First-principles data

crystal	space group	case	theory	remark	result
tetragonal Mg3Pd4Ga	I4/mmm	(101) surface, terminated by half a layer of Mg over Pd	r2SCAN	-	work function φ 3.9 eV
LuTaO4	I41/a	(112) surface, ending in O over 2 O	r2SCAN	-	energy of occupied surface states above the valence band maximum 0.37 eV; bulk CBM minus lowest unoccupied surface-state energy 0.11 eV; mean tensile surface stress (τ_11 + τ_22)/2 1.6 N/m
monoclinic hafnium dioxide	P2_1/c	N-Cu pair (N_O–Cu_i)	HSE06	-	binding energy of the complex (positive if bound) for Fermi level in the middle of the gap 0.83 eV; binding energy of the complex (positive if bound) for neutral pair from neutral constituents 4.25 eV
GaVO4	C2/m	-	r2SCAN with HSE06 band edges	only lower bounds	p-type limit of E_F − E_V 2.15 eV; n-type doping limit (E_CBM − E_F) 0.41 eV
Ru4Si3	Pnma	(100) surface, ending in Ru (out of Ru2Si2) over RuSi (out of Ru3Si), 2 Ru (out of Ru3Si), Si, RuSi2 (out of Ru2Si2) and Si	r2SCAN	-	mean tensile surface stress (τ_11 + τ_22)/2 1.4 N/m
Li2EuGeS4	I-42m	(101) surface, ending in half a plane of Eu over S	r2SCAN	-	mean tensile surface stress (τ_11 + τ_22)/2 0.1 N/m
β-indium(II) selenide	-	(0001) surface, terminated by Se over In	r2SCAN+rVV10	-	perpendicular relaxation of the outermost selenium atoms away from the slab's central plane 0.00 Å
wurtzite aluminium nitride	-	interstitial Ti atom (Ti_i), growth conditions most conducive to defect formation	r2SCAN with HSE06 band edges	-	formation energy with the Fermi level at midgap 6.78 eV
orthorhombic Sr3ZnO4	Cmmm	(201) surface, terminated by O over Sr3ZnO2, from the bulk band edges	HSE06	-	electron affinity χ 1.6 eV
alpha-potassium yttrium double tungstate	-	(110) surface, terminated by O over 2 O, from the bulk band edges	HSE06	-	valence band maximum below the vacuum level 8.0 eV
CsNbB2O6	Pmn21	Cs vacancy, in the growth that favours it most	r2SCAN with HSE06 band edges	further charges may be stable	energy of formation for net charge 0 with the electron chemical potential at the VBM 2.12 eV; energy of formation for net charge -1 with the electron chemical potential at the VBM 3.34 eV
zincblende indium monophosphide	F-43m	Se-vacancy pair (Se_P–Va_In)	HSE06	Se_P–v_In can rearrange into a lower defect; shallow levels aren't counted	minimum stable charge -2 e